DFT results

Cu2O (Pn-3m), Na on Cu's site next to a vacancy of Cu, charge -1, atom: Na with 4 O at 2.25 to 2.26 Å and 4 Cu at 2.82 to 2.83 Å, part of the defect
functional: PBEsol ΔSCF on r2SCAN geometries
remark: such values missed their lab check, which had only other elements
Na 1s BE shift referenced to the sodium-on-copper defect with charge 0: -0.93 eV